Calculated properties

crystal  space group  functional  remark  result  lab value
K4Ce3PuSe8  R-3m  r²SCAN+rVV10  -  nearest neighbours (Pu–Se) 2.96 Å; nearest neighbours (Ce–Se) 2.99 Å; nearest neighbours (K–Se) 3.30 Å  -
rhombohedral nickel dibromide  No. 166  r²SCAN+U+rVV10  -  gap slope with pressure -29.2 meV/GPa; theoretical gap slope with log volume 0.68 eV; theoretical least direct gap slope with log volume 0.11 eV; log moment slope with log volume 0.05; hydrostatic bulk modulus 23.2 GPa  bulk modulus 26.8 GPa
monoclinic Cu₇Ni₃  No. 12  r2SCAN meta-GGA  -  volume 11 Å³/atom  -
tetragonal ZnPd₄Sr₂Ge₃  No. 115  r2SCAN meta-GGA  -  interband ε2 (0.5 eV) 74; interband ε2 (0.75 eV) 47; interband ε2 (1 eV) 32; interband ε2 (1.25 eV) 21; interband ε2 (1.5 eV) 17; interband ε2 (2 eV) 11  -
cubic sodium hexafluoroantimonate(V)  No. 225  r2SCAN meta-GGA  -  mean Bader charge (Na) 0.93 e; mean Bader charge (Sb) 3.43 e; mean Bader charge (F) -0.73 e  -
RbAcSnS4  P21/m  r²SCAN+rVV10  -  energy above hull 14 meV/atom; cohesive energy 4.44 eV/atom; density 4.43 g/cm³; formation energy with spin-orbit coupling -1.511 eV/atom  -
monoclinic V₂Ti₄C₃As₃  No. 15  r2SCAN meta-GGA  -  field gradient Vzz (V) 1.42 ×10²¹ V/m²; field gradient's asymmetry (V) 0.76; quadrupole coupling size (V) 1.78 MHz; highest NQR line (V) 0.358 MHz  -
triclinic C₁₄H₃₀N₄O₁₀  No. 2  r²SCAN+rVV10 shifted to the HSE06 gap  -  onset of direct absorption at 1 per μm 4.49 eV; theoretical onset above band gap 0.00 eV; onset of direct absorption at 10 per μm 4.49 eV; direct absorption at 589 nm 0.00 per μm; efficiency of an ideal solar cell 0.5 μm thick by direct absorption 0.0 %  -
monoclinic KFeCr₂O₉  No. 11  r²SCAN+U  -  magnetisation 0.30 T  -
Ti3Rh2Ga3  P-62m  r2SCAN meta-GGA  -  absorption of a small sphere in water (400 to 700 nm) 12 μm²/μm³; absorption of a small sphere in water (700 to 1350 nm) 3.7 μm²/μm³  -
monoclinic C₁₃H₇F₆N₅  No. 15  r²SCAN+rVV10  -  electron mass (at 24° from the normal to the ab plane) 2.3 m_e; electron mass (at 2° from [10−1]) 2.7 m_e; electron mass (along b) 4.3 m_e  -
hexagonal In₂AgSr₃Ba₃  No. 189  r2SCAN meta-GGA  -  quadrupole coupling size (Sr) 49.0 MHz; highest NQR line (Sr) 8.14 MHz; field gradient Vzz (Ag) 14.0 ×10²¹ V/m²; field gradient's asymmetry (Ag) 0.00; field gradient Vzz (In) 15.5 ×10²¹ V/m²; field gradient's asymmetry (In) 0.00  -
tetragonal IrCoGe₄  No. 123  r2SCAN meta-GGA  -  interband ε2 (3 eV) 11; interband ε2 (5 eV) 13  -
hexagonal Fe₃V₂Si  No. 194  r2SCAN meta-GGA  -  states at the Fermi level 0.96 per eV per atom  -
Zr9O2N4  P-3c1  r2SCAN meta-GGA  -  plasma frequency 2.67 eV; rms Fermi velocity 3.33 ×10⁵ m/s; resistivity times mean free path 23.9 ×10⁻¹⁶ Ω m²; lowest plasma frequency 2.47 eV; highest plasma frequency 3.02 eV; resistivity times mean free path along best axis 18.7 ×10⁻¹⁶ Ω m²  -
orthorhombic Ga₅Rh₆Mg  No. 71  r2SCAN meta-GGA  -  unscreened plasma energy of free electrons 4.37 eV; least unscreened plasma energy over polarisations 4.08 eV; lowest plasmon 19.47 eV; sunlight absorbed by an opaque piece 48 %; daylight through a 10 nm film 27 %; width of hyperbolic range 0.00 eV  -
triclinic Nb₂YO₅N  No. 1  r²SCAN shifted to the HSE06 gap  -  refractive index at 589 nm (at 27° from b) 2.33; refractive index at 589 nm (at 27° from a) 2.41; refractive index at 589 nm (at 22° from c) 2.49  -
monoclinic SnI₂O₆F₂  No. 4  r²SCAN+rVV10  -  electron mass (normal to the ab plane) 0.74 m_e; electron mass (along a) 0.90 m_e; electron mass (along b) 5.5 m_e  -
monoclinic K₃TeCl  No. 11  r²SCAN+rVV10  -  volume 39 Å³/atom  -
C16H10ClN3O2Zn  P21/m  r²SCAN+rVV10  -  mean electron mass 2.40 m_e  -
rhombohedral YTb₃S₆  No. 148  HSE06 hybrid DFT  4f levels left out  theoretical band gap 3.6 eV  -
tetragonal Sn₄AlMg₃Sr₂  No. 115  r2SCAN meta-GGA  -  states at Fermi level with spin-orbit coupling 0.20 per eV per atom  -
trigonal CaKSbI₆  No. 149  r²SCAN shifted to the HSE06 gap + SOC  -  refractive index at 589 nm (across c) 2.44; refractive index at 589 nm (along c) 2.40  -
orthorhombic Zn₅Rh₆As  No. 71  r2SCAN meta-GGA  -  mean interband ε2 from 800 to 2500 nm 20  -